[r2SCAN] ordered Zn0.25Hg0.75S in P-43m: atomic volume = 24 A^3/atom
[mBEEF] Hf3S4Te2 in C2/m (remark: doubtful: it includes the strain energy of another functional's geometry): E_form = -1.4 eV/atom